As measured, BaF2 (Fm-3m) has a density of 4.9 g/cm³ (single crystal, Ce-activated) and a cohesive energy of 5.31 eV per atom (heats of formation). With r2SCAN meta-GGA, we obtain for barium fluoride (P-62m) a crystallographic density Dx of 5.47 g/cm^3, a ΔE vs. competing phases of 24 meV per atom and a cohesive energy of the solid of 5.42 eV/atom.
Calculations on Pt3SrP (P4/nmm) with r2SCAN meta-GGA yield a volume of 18.4 Å3/atom.